First-principles data

## SrVO2 (space group R-3m)
CHGNet 0.3.0 (machine-learned potential) results
remark: not the ground state; without LO-TO splitting
highest-frequency Γ mode without LO–TO splitting: 379 1/cm

## Zn3CdTe4 (space group Amm2)
HSE results
lattice parameter a: 4.430 angstrom
lattice parameter b: 10.67 angstrom
lattice constant c: 10.90 angstrom
crystallographic density D_x: 5.280 g/cc
nearest-neighbor distance averaged over all atoms: 2.676 angstrom

## ScPt2Zn3 (space group P6/mmm), +1% (0001) biaxial strain, out-of-plane dimension fixed
r2SCAN+D3(BJ) results
DOS within ~0.2 eV of E_F: 0.531 states/eV per atom
strain energy: 3.189 meV atom⁻¹
direction-averaged in-plane stress σ_ip (positive for tension): 3.103 GPa

## MgHgS2 (space group P-4m2)
TASK results
computed band gap E_g: 2.36 eV

## Ru2Al3 (space group I4/mmm), [100] axis strained uniaxially by -1%
PET-OMat-S (machine-learned potential) results
strain energy: 1.003 meV atom⁻¹
uniaxial stress σ (positive in tension): -2.285 GPa

## TiMoSb (space group I4mm)
vdW-DF3-opt2 results
DOS within ~0.2 eV of E_F: 0.930 states/eV per atom
average Fermi velocity: 3.471 10⁵ m/s

## GeSi3 (space group R3m), (0001) in-plane biaxial strain of +1.6%
GFN1-xTB (tight binding) results
strain energy: 5.899 meV atom⁻¹
direction-averaged in-plane stress σ_ip (positive for tension): 2.547 GPa

## ScZrRh2 (space group Fm-3m)
SevenNet-l3i5 (machine-learned potential) results
compression modulus: 155 GPa